| compound | system | functional | remark | BE(Ir 4f7/2) relative to the Fermi edge with single-line experimental calibration [eV] | ΔEB(Ir 4f7/2) relative to the substrate line [eV] | Ir 4f7/2 core-level shift excluding final-state screening, relative to the same line of the substrate [eV] | final-state (screening) contribution to the Ir 4f7/2 binding energy shift from the substrate line [eV] |
|---|---|---|---|---|---|---|---|
| clean (111) surface of iridium | surface Ir atom (bonded to 9 Ir, and to Cl and Si of the adsorbate; 0.1 Å above the adsorbate-free surface's top heavy atom) beside reacted Si2Cl6 (split into Cl2Si (on Ir), Cl3Si (on Ir) and Cl (on Ir)), coverage 0.98 per nm² | r2SCAN ΔSCF on r2SCAN+rVV10 geometries | its lab check passed, but had no case like this; other products may be lower | 60.47 | -0.34 | -0.36 | 0.02 |